Calculated properties

According to HSE06 ΔSCF on r2SCAN+rVV10 geometries, a surface Al atom (bonded to 3 N and F; 1.8 Å below the adsorbate-free surface's top heavy atom; one of 2 alike) beside intact adsorbed PH3 on AlN(0001) with 75% F coverage relative to the top-layer Al sites (coverage 1.00 per nm²) (remark: its lab check passed, but had no case like this; the slab has an unscreened polarization field; the slab's own field lowers the top's lines by roughly 0.55 eV against the substrate's; a bond of the surface opens) has a core-level Al 2p3/2 binding-energy shift (relative to the substrate's own line) of 0.94 eV. According to ωB97M-V/SMD//B3LYP-D4 with no outer waters, the aqueous conversion of [Zr(C3H2O4)(OH)(H2O)4]⁺ (distorted pentagonal bipyramidal, singlet, ligand bound by 2 carboxyl O) to [Zr(C3H2O4)(OH)(H2O)3]⁺ (octahedral, singlet, ligand bound by 2 carboxyl O) (balanced by liquid water; ligand, in any protonation state: malonate) (remark: not checked against measurements) has a standard Gibbs energy change at 25 °C of 11.2 kJ/mol. According to r²SCAN, tungsten-site rhenium complexed with a hydrogen interstitial defect in 2H-Se₂W (space group P6₃/mmc, no. 194) (2H polytype, at the measured lattice, charge 0, C2v symmetry, local vibrational mode: the highest of 3, an asymmetric W-H-W stretch) has an isotope shift of the harmonic wavenumber (D in place of the defect's H) of -411.8 cm-1 and a harmonic H/D wavenumber ratio (D in place of the defect's H) of 1.410. At the HSE06 on r2SCAN geometries level, a Zn atom (bonded to 3 O; to 4 O without the defect; 1.68 Å from the defect) at an O vacancy (charge 0; the missing O was bonded to 1 In, 1 Ga and 1 Zn; nearest metals Ga at 1.7 Å, Zn at 1.7 Å, In at 2.2 Å, In at 3.0 Å and Zn at 3.3 Å) in a-InGaZnO (In:Ga:Zn = 2:1:3) (remark: such values missed their lab check; a learned potential made the glass) shows a quadrupole coupling C_Q of ⁶⁷Zn of -10.6 MHz. According to r²SCAN, germanium-site oxygen in zinc-blende Ge₀.₅Si₀.₅ (ordered model, charge -1, 1 unpaired electron, O relaxed off the site, like an interstitial beside a vacancy) has a displacement of O from the lattice site of 1.21 Å. At the r²SCAN level, cleavage through a sheet of Sc on Ti sites in the (100) plane of titanium nitride TiN (space group Fm3̄m, no. 225) (2.79 Sc per nm² or 1 per 4 primitive cells of the plane, neutral cell, cut between atomic planes 2.12 Å apart, with Ti and N outermost on both sides) shows a traction (at a rigid opening of 2.2 Å) of 2.36 GPa. According to HSE06 on r2SCAN geometries, an In atom (bonded to 6 O; 2.95 Å from the defect) at interstitial H (charge -1; as a hydroxyl; nearest metals In at 2.4 Å, In at 2.5 Å, In at 2.6 Å, Zn at 2.6 Å and In at 2.9 Å) in amorphous In-Zn oxide (In:Zn = 2:1) (remark: such values missed their lab check, which had only other elements; a learned potential made the glass; the structure isn't a minimum in HSE06; it may ionize in a larger cell; metals trap two of the electrons, and in HSE06 such forms are almost never as stable as charge +1; includes a lasting rearrangement of the glass) has a quadrupole coupling C_Q of ¹¹⁵In of 168 MHz. At the LAK on r2SCAN geometries level, an O atom (bonded to 2 In and 2 Zn; 3.15 Å from the defect) at two interstitial H from a split H2 (charge 0; as one H on metal and a hydroxyl; the metals nearest to either H are Zn at 1.7 Å, Zn at 1.8 Å, Ga at 2.3 Å, Zn at 2.5 Å and In at 2.7 Å) in a-InGaZnO (In:Ga:Zn = 1:3:6) (remark: such values missed their lab check; a learned potential made the glass) shows a quadrupole coupling C_Q of ¹⁷O of 3.88 MHz.